Formula  Case  Functional  Remark  Result
Q³ α-cristobalite SiO2(101) surface (4.9 SiOH nm⁻²)  band of the torsion of CH3 bonded to C (mixed with the skeletal bend at N bonded to two C and Hf; 2 modes per cell) at the reacting site after the step O-H* + Hf(NEt2)4 → O-Hf(NEt2)3* + HNEt2, cell area 1.6 nm²  r2SCAN+rVV10  such values missed their lab check in r2SCAN+rVV10; the product may have lower forms; less sure, as it couples to atoms that were held  lowest harmonic frequency in the band 306 cm^-1; harmonic wave number of the uppermost mode in the band 337 cm^-1
hydroxylated anatase TiO2(001), with 4.7 terminal OH per nm²  band of the bend of OH bonded to Ti (mixed with the torsion of OH bonded to Ti; the 3rd highest in wavenumber of 4 such; 2 modes per cell), 1.3 nm² cell  r2SCAN+rVV10  such values missed their lab check in r2SCAN+rVV10; the real surface's full reconstruction is left out  lowest harmonic frequency in the band 750 cm^-1; harmonic wave number of the uppermost mode in the band 759 cm^-1
adsorbate-free Ru(0001)  band of the antisymmetric deformation of CH3 bonded to N (mixed with the umbrella of CH3 bonded to N; the higher in wavenumber of 2 such; 2 modes per cell) at the reacting site before the step SiMe3* → SiMe2* + Me* (earlier: SiMe3(NMe2) dissociates at its bond to NMe2), cell area 1.0 nm²  r2SCAN+rVV10  such values missed their lab check in r2SCAN+rVV10  lowest harmonic frequency in the band 1471 cm^-1; harmonic wave number of the uppermost mode in the band 1490 cm^-1
amorphous HfO2 with 6.7 OH per nm²  band of the Hf-O stretch of OH bonded to two Hf (the higher in wavenumber of 2 such; 2 modes per cell) at the reacting site after the step O-HfCl3* + H2O → O-HfCl2(OH)* + HCl (earlier: HfCl4 binds at O-H and loses Cl as HCl), 1.2 nm² cell  r2SCAN+rVV10  such values missed their lab check in r2SCAN+rVV10; one small patch, and a learned potential made the glass; the product may have lower forms; less sure, as it couples to atoms that were held  lowest harmonic frequency in the band 495 cm^-1; harmonic wave number of the uppermost mode in the band 522 cm^-1; harmonic infrared absorption frequency for surface-normal polarisation 495 cm^-1; ν̃_harm for in-plane polarised light 519 cm^-1